Simulation summary

Au5Cu4 in I4/mmm, #139 | SG4 | density of states within about 0.2 eV of the Fermi level 0.269 states/eV per atom
TiMoCN in P-3m1, #164 | AM05 | density of states within about 0.2 eV of the Fermi level 0.569 states/eV per atom
Ti2WSi6 in C222, #21 | DFT (PBEsol) | density of states within about 0.2 eV of the Fermi level 0.278 states/eV per atom
B2 RhAl, +1% uniaxial strain along [110] | v2-sregTM | density of states within about 0.2 eV of the Fermi level 0.283 states/eV per atom | mean Fermi velocity 5.472 10⁵ m/s
Ca2Ir3Si in R-3m, #166 | hybrid DFT (HSE06) | density of states within about 0.2 eV of the Fermi level 0.432 states/eV per atom | shear modulus (Hill average) 67.26 GPa | Young's modulus (Hill average) 177.0 GPa | elastic constant C11 285.9 GPa | elastic constant C12 106.2 GPa | elastic constant C13 100.6 GPa
HfZr2Pt3Sn3 in Amm2, #38, on the lattice of HfZr2Pt3Zn3 | DFT-LDA | density of states within about 0.2 eV of the Fermi level 0.735 states/eV per atom
Cu3Au2Sn in C2/m, #12 | hybrid DFT (HSE06) | density of states within about 0.2 eV of the Fermi level 0.241 states/eV per atom
rock-salt InP in Fm-3m, +0.5% biaxial strain in the (110) plane | hybrid DFT (HSE06) | density of states within about 0.2 eV of the Fermi level 0.445 states/eV per atom | mean Fermi velocity 7.673 10⁵ m/s | energy relative to the unstrained cell 0.367 meV/atom | mean in-plane stress, positive in tension 0.678 GPa
Mo2CGe in R3m, #160 | HSE12 | density of states within about 0.2 eV of the Fermi level 0.416 states/eV per atom | mean Fermi velocity 5.974 10⁵ m/s
SnCN2 in P63/mmc, #194 | AM05 | density of states within about 0.2 eV of the Fermi level 0.032 states/eV per atom
Sc3S2 in R-3m, #166 | LAK | density of states within about 0.2 eV of the Fermi level 0.775 states/eV per atom
LaP2O4I in P4/mmm, #123 | hybrid DFT (HSE06) | density of states within about 0.2 eV of the Fermi level 0.213 states/eV per atom
D019 Ni3Sn, +1.6% biaxial strain in the (10-10) plane, other dimensions held | r2SCAN+rVV10 | density of states within about 0.2 eV of the Fermi level 0.604 states/eV per atom | energy relative to the unstrained cell 8.478 meV/atom | mean in-plane stress, positive in tension 6.603 GPa
LaY2In in P4/mmm, #123 | HSE12s | density of states within about 0.2 eV of the Fermi level 0.936 states/eV per atom | mean Fermi velocity 2.921 10⁵ m/s | shear modulus (Hill average) 23.94 GPa | Young's modulus (Hill average) 59.46 GPa | elastic constant C11 61.35 GPa | elastic constant C12 25.81 GPa
YNiZn4 in R3m, #160 | WC | density of states within about 0.2 eV of the Fermi level 0.539 states/eV per atom
Ru4RhPt in P-6m2, #187 | LDA (VWN) | density of states within about 0.2 eV of the Fermi level 1.067 states/eV per atom